Si(111), with one H on each top Si atom, then modified (added H: 5.2 per nm²), recoil ejection of SiH3 from the surface, 3.931 eV center-of-mass recoil of SiH₃ along the outward normal, with its Si atom 0.55 Å below the highest atom and 1 Si-Si bond to the substrate, cell area 1.15 nm², T = 0 K, one trajectory; r2SCAN molecular dynamics; force pulling the SiH3 back (at 10.56 fs) 2.02 eV/Å; force pulling the SiH3 back (at 23.3 fs) 1.93 eV/Å; force pulling the SiH3 back (at 38.7 fs) 1.60 eV/Å; force pulling the SiH3 back (at 58.5 fs) 0.92 eV/Å; force pulling the SiH3 back (at 87.1 fs) 0.4 eV/Å